DFT-LDA run on CoIr3Si4 (Pm) finished: DOS within ~0.4 eV of EF = 0.377 states/eV per atom, mixing energy relative to IrSi and CoSi in the Pnma structure = 10.56 meV atom⁻¹
DFT (r2SCAN) run on VTaC2 (P4/mmm), W substituting for Ta, 1 in 8 finished: DOS within ~0.4 eV of EF = 0.499 states/eV per atom
DFT (PBEsol) run on Mo6GaAl (Pm-3, cubic) finished: DOS within ~0.4 eV of EF = 0.437 states/eV per atom
DFT (PBE) run on Ti4Nb3Al9 (P4/mmm, tetragonal), neutral vacant Al site (VAl) (next to 8 Al and 4 Ti), 32-atom cell finished: DOS within ~0.4 eV of EF = 0.642 states/eV per atom
DFT (PBE) run on Al3Zn (Pm-3m), Cu substituting for Al, 1 in 24 finished: DOS within ~0.4 eV of EF = 0.395 states/eV per atom
DFT-LDA run on Ru2Pt (R32, rhombohedral), Au replacing Ru (AuRu) (next to 6 Pt and 6 Ru), 1 in 16 finished: DOS within ~0.4 eV of EF = 1.190 states/eV per atom
vdW-DF-C09 run on WGeSi (I4mm, tetragonal), Sb replacing Ge (SbGe), 1 in 9 finished: DOS within ~0.4 eV of EF = 0.203 states/eV per atom
DFT (PBEsol) run on HfTiSi4 (F222, orthorhombic), Ni replacing Si (NiSi) (14-fold site), 1 in 24 finished: DOS within ~0.4 eV of EF = 0.443 states/eV per atom
DFT (PBE) run on Ba2CuO2Se (P4/mmm, tetragonal), neutral Ba self-interstitial (Ba_i), 24-atom cell finished: DOS within ~0.4 eV of EF = 0.090 states/eV per atom
r2SCAN+rVV10 run on CSi3 (Pm, monoclinic), neutral interstitial O atom (O_i), 24-atom cell finished: DOS within ~0.4 eV of EF = 0.147 states/eV per atom
BLYP run on Si4CGe3 (Amm2, orthorhombic), neutral vacant Ge site (VGe) (site 2 of 2), 32-atom cell finished: DOS within ~0.4 eV of EF = 0.183 states/eV per atom
DFT (PBE) run on TaWCo6 (P-6m2, hexagonal), Ni replacing Co (NiCo) (site 2 of 2), under +0.75% of biaxial strain in the (0001) plane, 5.56% Ni finished: DOS within ~0.4 eV of EF = 0.875 states/eV per atom